AlN₂Zr [P-3m1, #164]
functional: SevenNet-l3i5 (machine-learned potential)
remark: without LO-TO splitting
top optical phonon: 685 cm⁻¹

ordered In₀.₂₅Ga₀.₂₅Al₀.₅Sb [Cm, #8]
functional: HSE06@PBE
theoretical smallest direct gap: 1.104 eV

ordered Cs₀.₅Rb₀.₅F [R-3m, #166]
functional: PBE
elastic constant C33: 35.39 GPa
elastic constant C44: 13.43 GPa
Poisson's ratio (Hill average): 0.286
longitudinal speed of sound in a polycrystal: 3.048 km/s
transverse speed of sound in a polycrystal: 1.668 km/s
elastic Debye temperature: 186.7 K

C15 Al₂Sc [Fd-3m, #227]
functional: PBE
theoretical band gap: 0.0 eV
observed: band gap = 0 eV (C15 (Cu2Mg type), a metal, no gap)